First-principles data

Bi₂GaIn₈ [Immm], (001) slab, 8.1 Å thick
functional: r2SCAN
D(E) averaged from about 0.2 eV below to about 0.2 eV above EF: 0.548 states/eV per atom

CuNiYMg [F4̄3m], (110) slab, 6.9 Å thick
functional: r²SCAN+rVV10
D(E) averaged from about 0.2 eV below to about 0.2 eV above EF: 0.677 states/eV per atom